First-principles data

formula & case & functional & remark & quadrupole coupling C_Q of ¹⁷O [MHz] & field-gradient asymmetry η \\
\hline
low-density non-crystalline InGaZnO$_4$ (mass density 5.53 g/cm³) & O atom (bonded to 1 In and 3 Zn; to 2 In and 3 Zn without the defect; 3.66 Å from the defect) at an O vacancy (charge +2; the missing O was bonded to 1 In, 1 Ga and 1 Zn; nearest metals Ga at 2.0 Å, Zn at 2.1 Å, In at 2.3 Å, Ga at 2.6 Å and Ga at 3.3 Å) & r²SCAN & such values missed their lab check; a learned potential made the glass; includes a lasting rearrangement of the glass & -3.87 & 0.40 \\